DFT results

crystal	system	functional	C(2p) character of the attached electron's orbital at the anion's equilibrium geometry [%]	N(2p) character of the attached electron's orbital at the anion's equilibrium geometry [%]	excess-electron orbital RMS radius (optimised anion) [Å]
gaseous Hf(OMe)4(py)	name: tetramethoxo(pyridine)hafnium	ωB97M-V//ωB97X-D3(BJ)	71	22	2.1